DFT results

Compound  Symmetry  Method  Remark  Result
HfCo2Al5  I4/mmm  r2SCAN  -  sizes of spin moments (with spin-orbit coupling, Co) 0.29 μB; net spin moment (with spin-orbit coupling) 0.47 μB per formula unit
Cs2Ag2NpTe4  C2/m  r²SCAN+rVV10 shifted to the HSE06 gap  -  refractive index at 589 nm (at 10° from a) 2.46; refractive index at 589 nm (at 19° from b) 2.65; refractive index at 589 nm (at 22° from c) 2.71
CaSnGe  P3m1  r2SCAN  -  reflectance (450 nm) 52 %; reflectance (550 nm) 52 %; reflectance (633 nm) 47 %; reflectance (650 nm) 46 %
Sr₂FeSbO₆  No. 14  HSE06  -  sizes of the largest moments within atomic spheres (Fe) 4.05 μB
CsNaAgBr₃  No. 11  r²SCAN+rVV10  -  energy above hull 35 meV/atom; cohesive energy 2.99 eV/atom; density 4.26 g/cm³
olivine-type Mg₂GeS₄  -  r2SCAN  -  shear modulus 32.1 GPa; Young's modulus 81.2 GPa; Poisson ratio 0.27; density 2.87 g/cm³; hydrostatic bulk modulus 57.3 GPa; universal anisotropy index 0.28
CaZn₉In₂  No. 166  r2SCAN  -  colour CIELAB (L*) 91; colour CIELAB (a*) -1; colour CIELAB (b*) -2; colour CIELAB (C*) 2
Sr₃Ir₂Ge₄  No. 12  r2SCAN  -  mean Bader basin volume (Sr) 19.5 Å³; mean Bader basin volume (Ir) 30.9 Å³; mean Bader basin volume (Ge) 25.0 Å³
LaAgAl2Si  Imm2  r2SCAN  -  plasma frequency 2.80 eV; rms Fermi velocity 4.66 ×10⁵ m/s; resistivity times mean free path 31.7 ×10⁻¹⁶ Ω m²; lowest plasma frequency 2.66 eV; highest plasma frequency 2.89 eV; resistivity times mean free path along best axis 30.0 ×10⁻¹⁶ Ω m²
BaFe(AsO₄)₂  No. 12  HSE06  -  sizes of the largest moments within atomic spheres (Fe) 3.35 μB
Hf₂N₂Se  No. 71  r2SCAN  -  volume 17.5 Å³/atom
Ba₃SrZn₈  No. 156  r2SCAN  metallic, and in good metals electrons carry most of the heat  bulk over shear modulus 1.82; longitudinal sound speed 3.17 km/s; transverse sound speed 1.79 km/s; mean sound speed 1.99 km/s; Debye temperature 204 K; minimum lattice thermal conductivity 0.45 W/(m K)
BeGaAlSe₄  No. 82  r2SCAN  -  mean electron mass 0.48 m_e
Sr2Ni4InSb3  P-4m2  r2SCAN  -  energy of formation -0.54 eV/atom
Mo₂MnGaN  No. 123  r2SCAN  -  nearest neighbours (Mn–N) 1.91 Å; nearest neighbours (Mo–N) 2.07 Å; nearest neighbours (Mo–Ga) 2.81 Å
Ba₂PdSn₂  No. 12  r2SCAN  -  states at the Fermi level per eV per atom of its element (Ba 5d) 0.30; states at the Fermi level per eV per atom of its element (Pd 4d) 0.19; states at the Fermi level per eV per atom of its element (Sn 5s) 0.008; states at the Fermi level per eV per atom of its element (Sn 5p) 0.42